We ran r2SCAN on Cs3CoF6 (space group Fm-3m) (remark: not the ground state) and found that its total magnetic moment per atom is 0.4 μB/atom. We ran HSE03 on Co3Se4 (space group C2/m) and found that its total magnetic moment per atom is 0.2 μB/atom. We ran BLYP on a (001) surface slab of FeCoNi (about 12 Å thick (on the ordered crystal's own axes), with Mo for the outermost Fe) and found that its total magnetic moment per atom is 1.0 μB/atom. When a (11-20) slab of CdNiO2 (space group P3m1) (9.8 Å film) is calculated with LDA, the total magnetic moment per atom is 0.5 μB/atom.